First-principles data

Formula & Space group & Case & Theory & Remark & Result \\
\hline
zinc-blende GaAs & F-43m & vacancy of Ga, charge -1, spin 1, about C3v symmetry, nucleus: Ga with 4 As at 2.46 to 2.48 Å, 2.46 Å from the atom with the most spin, mean of 6 alike & DD-PBE0 on HSE06 geometries & probably depends on the cell's size & atomic spin population (Voronoi partitioning) 0.024 electrons \\
4H-SiC & - & P replacing Si paired with a Si vacancy defect ($\mathrm{P_{Si}}$–$\mathrm{Vac_{Si}}$), 4H polytype, charge 0, spin 3/2, on the hexagonal site of Si and the quasi-cubic site of Si, about Cs symmetry, nucleus: Si with 4 C at 1.84 to 1.90 Å, 3.71 Å from the atom with the most spin, mean of 2 alike & HSE06 & - & atomic spin population (Voronoi partitioning) 0.010 electrons; PAW-sphere s spin population of the atom -0.003 electrons; local p-channel spin population (PAW-sphere projection) -0.006 electrons; N$_{d}$↑ − N$_{d}$↓ in the atom's PAW sphere 0.011 electrons \\
sapphire (Al$_{2}$O$_{3}$) & - & Zn replacing Al ($\mathrm{Zn_{Al}}$), charge 0, spin 1/2, about C1 symmetry, nucleus: Al with 6 O at 1.85 to 1.96 Å, 1.89 Å from the atom with the most spin & HSE06 & - & atomic spin population (Voronoi partitioning) -0.003 electrons; PAW-sphere s spin population of the atom -0.001 electrons; local p-channel spin population (PAW-sphere projection) -0.002 electrons; N$_{d}$↑ − N$_{d}$↓ in the atom's PAW sphere -0.001 electrons \\
polar orthorhombic HfO$_{2}$ & Pca2$_{1}$, No. 29 & N replacing O ($\mathrm{N_{O}}$), charge +2, spin 1/2, on the O site with 3 Hf at a mean 2.10 Å, about C1 symmetry, nucleus: Hf with 7 O at 2.08 to 2.28 Å, 3.08 Å from the atom with the most spin & DD-PBE0 on HSE06 geometries & the electron may be partly the host's own & atomic spin population (Voronoi partitioning) 0.008 electrons \\
diamond cubic Si & Fd-3m & C on Si's site next to interstitial Co, charge 0, spin 1/2, about C2v symmetry, nucleus: Si with 4 Si at 2.35 to 2.40 Å and 1 Co at 2.50 Å, 2.5 Å from the atom with the most spin & DD-PBE0 on HSE06 geometries & - & atomic spin population (Voronoi partitioning) -0.018 electrons \\
monoclinic HfZrO$_{4}$ & Pc, No. 7 & O vacancy defect paired with an O vacancy defect ($\mathrm{Vac_{O}}$–$\mathrm{Vac_{O}}$), polar orthorhombic phase, Hf and Zr in alternate (001) planes, charge +1, spin 1/2, on the O site with 1 Hf and 2 Zr at a mean 2.11 Å and the O site with 2 Hf and 2 Zr at a mean 2.19 Å, about C1 symmetry, nucleus: Hf with 6 O at 2.03 to 2.24 Å, 3.91 Å from the atom with the most spin & PBEsol on HSE06 geometries & - & atomic spin population (Voronoi partitioning) 0.172 electrons \\
beta-Si3N4 & P63/m & Mn on Si's site, charge +1, spin 1, about Cs symmetry, nucleus: Mn with 4 N at 1.74 to 1.78 Å, part of the defect and with the most spin & DD-PBE0 on HSE06 geometries & - & atomic spin population (Voronoi partitioning) 2.018 electrons \\
alpha-quartz SiO$_{2}$ & - & interstitial H atom ($\mathrm{H_{i}}$), charge 0, spin 1/2, about C2 symmetry, nucleus: Si with 4 O at 1.61 to 1.62 Å, 2.47 Å from the atom with the most spin, mean of 2 alike & DD-PBE0 on HSE06 geometries & this charge is never the stable one & atomic spin population (Voronoi partitioning) -0.001 electrons \\
zincblende SiGe & - & interstitial H atom paired with an interstitial O atom ($\mathrm{H_{i}}$–$\mathrm{O_{i}}$), an ordered alloy, charge 0, spin 1/2, about Cs symmetry, nucleus: Si with 1 H at 1.52 Å, 1 O at 1.63 Å and 2 Ge at 2.35 Å, 3.13 Å from the atom with the most spin & PBEsol on HSE06 geometries & this charge is never the stable one & atomic spin population (Voronoi partitioning) 0.036 electrons \\
monoclinic ZrO$_{2}$ & - & N replacing O paired with an interstitial H atom ($\mathrm{N_{O}}$–$\mathrm{H_{i}}$), charge -1, spin 1/2, on the O site with 3 Zr at a mean 2.09 Å, about C1 symmetry, nucleus: Zr with 7 O at 2.05 to 2.30 Å, 5.77 Å from the atom with the most spin & r2SCAN on HSE06 geometries & this charge is never the stable one & atomic spin population (Voronoi partitioning) 0.013 electrons \\